Q: What does HSE06 hybrid DFT give for beta-NbPd3 (relaxed using the r2SCAN functional, c the shortest axis and b the longest)?
A: The resistivity–mean free path product for transport along a, constant-λ approximation is 10.3 ×10⁻¹⁶ Ω m², the resistivity–mean free path product for transport along b, constant-λ approximation is 60.5 ×10⁻¹⁶ Ω m², the ρ₀λ product along c (constant mean free path approximation) is 33.9 ×10⁻¹⁶ Ω m² and the ρ×λ figure of merit (constant mean free path, from the isotropic average of the conductivity tensor) is 20.9 ×10⁻¹⁶ Ω m².

Task: estimate the LAK result for D023-ZrGa3 (structure optimized with r2SCAN).
Answer: resistivity–mean free path product for transport along a, constant-λ approximation 15.4 ×10⁻¹⁶ Ω m², ρ₀λ product along c (constant mean free path approximation) 32.6 ×10⁻¹⁶ Ω m² and ρ×λ figure of merit (constant mean free path, from the isotropic average of the conductivity tensor) 18.7 ×10⁻¹⁶ Ω m²

Task: estimate the LAK result for Ta2AlC MAX phase [P63/mmc] (structure optimized with r2SCAN).
Answer: resistivity–mean free path product for transport along a, constant-λ approximation 10.5 ×10⁻¹⁶ Ω m², ρ₀λ product along c (constant mean free path approximation) 48.5 ×10⁻¹⁶ Ω m² and ρ×λ figure of merit (constant mean free path, from the isotropic average of the conductivity tensor) 14.2 ×10⁻¹⁶ Ω m²

Task: estimate the DFT (PBEsol) result for β-brass (CuZn) (remark: not checked against measurements).
Answer: product of bulk resistivity and electron mean free path, ρ₀λ, for constant mean free path 7.05 ×10⁻¹⁶ Ω m²

Task: estimate the r²SCAN + spin-orbit coupling result for Sr2Pt2In [C2/c] (structure optimized with r2SCAN, axes chosen so that a > c > b).
Answer: ρ×λ figure of merit (constant mean free path, from the isotropic average of the conductivity tensor) 45.6 ×10⁻¹⁶ Ω m²

Task: estimate the TASK result for D022 tantalum trialuminide (Al3Ti-type structure) (remark: not checked against measurements).
Answer: resistivity–mean free path product for transport along a, constant-λ approximation 69.1 ×10⁻¹⁶ Ω m², ρ₀λ product along c (constant mean free path approximation) 54.8 ×10⁻¹⁶ Ω m² and orientation-averaged ρ₀λ figure of merit in the constant-mean-free-path approximation 63.5 ×10⁻¹⁶ Ω m²

Q: What does r2SCAN meta-GGA give for Zr2Ni12P7 [P-6] (structure optimized with r2SCAN)?
A: The resistivity–mean free path product for transport along a, constant-λ approximation is 59.9 ×10⁻¹⁶ Ω m², the ρ₀λ product along c (constant mean free path approximation) is 23.4 ×10⁻¹⁶ Ω m² and the ρ×λ figure of merit (constant mean free path, from the isotropic average of the conductivity tensor) is 39.4 ×10⁻¹⁶ Ω m².

Q: What does LAK give for CaPtGe2 [Immm] (r2SCAN-relaxed structure, a < b < c)?
A: The resistivity–mean free path product for transport along a, constant-λ approximation is 14.8 ×10⁻¹⁶ Ω m², the resistivity–mean free path product for transport along b, constant-λ approximation is 40.7 ×10⁻¹⁶ Ω m², the ρ₀λ product along c (constant mean free path approximation) is 25.8 ×10⁻¹⁶ Ω m² and the ρ×λ figure of merit (constant mean free path, from the isotropic average of the conductivity tensor) is 22.9 ×10⁻¹⁶ Ω m².

Q: What does DFT (PBEsol) give for CaIr3Si7 [R-3c] (structure optimized with r2SCAN)?
A: The resistivity–mean free path product for transport along a, constant-λ approximation is 26.2 ×10⁻¹⁶ Ω m², the ρ₀λ product along c (constant mean free path approximation) is 49.2 ×10⁻¹⁶ Ω m² and the ρ×λ figure of merit (constant mean free path, from the isotropic average of the conductivity tensor) is 31.0 ×10⁻¹⁶ Ω m².

Q: What does HSE06 hybrid DFT give for hexagonal palladium monotelluride (structure optimized with r2SCAN)?
A: The resistivity–mean free path product for transport along a, constant-λ approximation is 13.9 ×10⁻¹⁶ Ω m², the ρ₀λ product along c (constant mean free path approximation) is 7.69 ×10⁻¹⁶ Ω m² and the ρ×λ figure of merit (constant mean free path, from the isotropic average of the conductivity tensor) is 11.0 ×10⁻¹⁶ Ω m².

Q: What does r²SCAN + spin-orbit coupling give for Mg5In2 [Ibam] (relaxed using the r2SCAN functional, c the shortest axis and b the longest)?
A: The resistivity–mean free path product for transport along a, constant-λ approximation is 16.4 ×10⁻¹⁶ Ω m², the resistivity–mean free path product for transport along b, constant-λ approximation is 14.6 ×10⁻¹⁶ Ω m², the ρ₀λ product along c (constant mean free path approximation) is 17.6 ×10⁻¹⁶ Ω m² and the ρ×λ figure of merit (constant mean free path, from the isotropic average of the conductivity tensor) is 16.1 ×10⁻¹⁶ Ω m².

Task: estimate the r2SCAN meta-GGA result for CuSe2 [Pnnm] (r2SCAN structure, axes c < a < b).
Answer: resistivity–mean free path product for transport along a, constant-λ approximation 11.2 ×10⁻¹⁶ Ω m², resistivity–mean free path product for transport along b, constant-λ approximation 15.9 ×10⁻¹⁶ Ω m², ρ₀λ product along c (constant mean free path approximation) 14.4 ×10⁻¹⁶ Ω m² and ρ×λ figure of merit (constant mean free path, from the isotropic average of the conductivity tensor) 13.6 ×10⁻¹⁶ Ω m²

Task: estimate the HSE06 hybrid DFT result for fluorite-type platinum dialuminide [Fm-3m] (remark: not checked against measurements).
Answer: product of bulk resistivity and electron mean free path, ρ₀λ, for constant mean free path 8.13 ×10⁻¹⁶ Ω m²

Q: What does TASK give for L12 ScIr3 [Pm-3m] (remark: not checked against measurements)?
A: The product of bulk resistivity and electron mean free path, ρ₀λ, for constant mean free path is 6.42 ×10⁻¹⁶ Ω m².

Q: What does r²SCAN + spin-orbit coupling give for LiPt7 [Fm-3m] (remark: not checked against measurements)?
A: The product of bulk resistivity and electron mean free path, ρ₀λ, for constant mean free path is 6.28 ×10⁻¹⁶ Ω m².

Q: What does LAK give for YNiGa [Pnma] (r2SCAN-relaxed structure, b < a < c)?
A: The resistivity–mean free path product for transport along a, constant-λ approximation is 14.7 ×10⁻¹⁶ Ω m², the resistivity–mean free path product for transport along b, constant-λ approximation is 12.8 ×10⁻¹⁶ Ω m², the ρ₀λ product along c (constant mean free path approximation) is 24.1 ×10⁻¹⁶ Ω m² and the ρ×λ figure of merit (constant mean free path, from the isotropic average of the conductivity tensor) is 16.0 ×10⁻¹⁶ Ω m².

Q: What does HSE06 hybrid DFT give for LiRhIn2 [Fm-3m] (r2SCAN structure)?
A: The product of bulk resistivity and electron mean free path, ρ₀λ, for constant mean free path is 9.44 ×10⁻¹⁶ Ω m².

Task: estimate the LAK result for NiCuSb2 [P-3m1] (remark: not checked against measurements).
Answer: resistivity–mean free path product for transport along a, constant-λ approximation 10.7 ×10⁻¹⁶ Ω m², ρ₀λ product along c (constant mean free path approximation) 16.5 ×10⁻¹⁶ Ω m² and orientation-averaged ρ₀λ figure of merit in the constant-mean-free-path approximation 12.1 ×10⁻¹⁶ Ω m²

Q: What does r2SCAN meta-GGA give for Zr3Al2 [P42/mnm] (structure optimized with r2SCAN)?
A: The resistivity–mean free path product for transport along a, constant-λ approximation is 23.6 ×10⁻¹⁶ Ω m², the ρ₀λ product along c (constant mean free path approximation) is 10.7 ×10⁻¹⁶ Ω m² and the ρ×λ figure of merit (constant mean free path, from the isotropic average of the conductivity tensor) is 16.9 ×10⁻¹⁶ Ω m².

Task: estimate the LAK result for CaCu5-type YCu5 [P6/mmm] (structure optimized with r2SCAN).
Answer: resistivity–mean free path product for transport along a, constant-λ approximation 13.4 ×10⁻¹⁶ Ω m², ρ₀λ product along c (constant mean free path approximation) 6.11 ×10⁻¹⁶ Ω m² and ρ×λ figure of merit (constant mean free path, from the isotropic average of the conductivity tensor) 9.60 ×10⁻¹⁶ Ω m²

Q: What does r²SCAN + spin-orbit coupling give for orthorhombic Ni3Sb (r²SCAN geometry, a < c < b setting)?
A: The resistivity–mean free path product for transport along a, constant-λ approximation is 6.85 ×10⁻¹⁶ Ω m², the resistivity–mean free path product for transport along b, constant-λ approximation is 11.8 ×10⁻¹⁶ Ω m², the ρ₀λ product along c (constant mean free path approximation) is 8.82 ×10⁻¹⁶ Ω m² and the ρ×λ figure of merit (constant mean free path, from the isotropic average of the conductivity tensor) is 8.72 ×10⁻¹⁶ Ω m².

Task: estimate the r2SCAN meta-GGA result for Mo2As3 [C2/m] (structure optimized with r2SCAN, axes chosen so that a > c > b).
Answer: ρ×λ figure of merit (constant mean free path, from the isotropic average of the conductivity tensor) 33.8 ×10⁻¹⁶ Ω m²

Q: What does DFT (PBEsol) give for Li2Ga [Cmcm] (relaxed using the r2SCAN functional, c the shortest axis and b the longest)?
A: The resistivity–mean free path product for transport along a, constant-λ approximation is 16.4 ×10⁻¹⁶ Ω m², the resistivity–mean free path product for transport along b, constant-λ approximation is 20.0 ×10⁻¹⁶ Ω m², the ρ₀λ product along c (constant mean free path approximation) is 11.5 ×10⁻¹⁶ Ω m² and the ρ×λ figure of merit (constant mean free path, from the isotropic average of the conductivity tensor) is 15.2 ×10⁻¹⁶ Ω m².

Task: estimate the r2SCAN meta-GGA result for Cu3Sn [P63/mmc] (remark: not checked against measurements).
Answer: resistivity–mean free path product for transport along a, constant-λ approximation 9.86 ×10⁻¹⁶ Ω m², ρ₀λ product along c (constant mean free path approximation) 9.84 ×10⁻¹⁶ Ω m² and orientation-averaged ρ₀λ figure of merit in the constant-mean-free-path approximation 9.85 ×10⁻¹⁶ Ω m²

Task: estimate the HSE06 hybrid DFT result for CaCu4In [F-43m] (remark: not checked against measurements).
Answer: product of bulk resistivity and electron mean free path, ρ₀λ, for constant mean free path 11.4 ×10⁻¹⁶ Ω m²

Q: What does LAK give for Mo3B2 [P4/mbm] (remark: not checked against measurements)?
A: The resistivity–mean free path product for transport along a, constant-λ approximation is 8.24 ×10⁻¹⁶ Ω m², the ρ₀λ product along c (constant mean free path approximation) is 9.99 ×10⁻¹⁶ Ω m² and the orientation-averaged ρ₀λ figure of merit in the constant-mean-free-path approximation is 8.75 ×10⁻¹⁶ Ω m².

Q: What does LAK give for TaRuB [Pmma] (r2SCAN structure, axes b < c < a)?
A: The resistivity–mean free path product for transport along a, constant-λ approximation is 20.8 ×10⁻¹⁶ Ω m², the resistivity–mean free path product for transport along b, constant-λ approximation is 6.51 ×10⁻¹⁶ Ω m², the ρ₀λ product along c (constant mean free path approximation) is 73.8 ×10⁻¹⁶ Ω m² and the ρ×λ figure of merit (constant mean free path, from the isotropic average of the conductivity tensor) is 13.9 ×10⁻¹⁶ Ω m².

Q: What does LAK give for titanium tin carbide MAX phase (remark: not checked against measurements)?
A: The resistivity–mean free path product for transport along a, constant-λ approximation is 10.3 ×10⁻¹⁶ Ω m², the ρ₀λ product along c (constant mean free path approximation) is 26.9 ×10⁻¹⁶ Ω m² and the orientation-averaged ρ₀λ figure of merit in the constant-mean-free-path approximation is 13.0 ×10⁻¹⁶ Ω m².

Q: What does HSE06 hybrid DFT give for HfSn2 [P6222] (r2SCAN structure)?
A: The resistivity–mean free path product for transport along a, constant-λ approximation is 15.1 ×10⁻¹⁶ Ω m², the ρ₀λ product along c (constant mean free path approximation) is 19.1 ×10⁻¹⁶ Ω m² and the ρ×λ figure of merit (constant mean free path, from the isotropic average of the conductivity tensor) is 16.3 ×10⁻¹⁶ Ω m².

Q: What does r²SCAN + spin-orbit coupling give for Zr5Pb3Si [P63/mcm] (structure optimized with r2SCAN)?
A: The resistivity–mean free path product for transport along a, constant-λ approximation is 32.2 ×10⁻¹⁶ Ω m², the ρ₀λ product along c (constant mean free path approximation) is 16.4 ×10⁻¹⁶ Ω m² and the ρ×λ figure of merit (constant mean free path, from the isotropic average of the conductivity tensor) is 24.3 ×10⁻¹⁶ Ω m².

Task: estimate the LAK result for TaNiTe2 [Pmna] (r2SCAN structure, axes c < b < a) (remark: without dispersion, so weakly bound layers or chains may lie too far apart).
Answer: resistivity–mean free path product for transport along a, constant-λ approximation 81.7 ×10⁻¹⁶ Ω m², resistivity–mean free path product for transport along b, constant-λ approximation 113 ×10⁻¹⁶ Ω m², ρ₀λ product along c (constant mean free path approximation) 17.3 ×10⁻¹⁶ Ω m² and ρ×λ figure of merit (constant mean free path, from the isotropic average of the conductivity tensor) 38.1 ×10⁻¹⁶ Ω m²

Task: estimate the LAK result for SrAu2Al2 [P4/nmm] (structure optimized with r2SCAN).
Answer: resistivity–mean free path product for transport along a, constant-λ approximation 10.9 ×10⁻¹⁶ Ω m², ρ₀λ product along c (constant mean free path approximation) 32.4 ×10⁻¹⁶ Ω m² and ρ×λ figure of merit (constant mean free path, from the isotropic average of the conductivity tensor) 14.0 ×10⁻¹⁶ Ω m²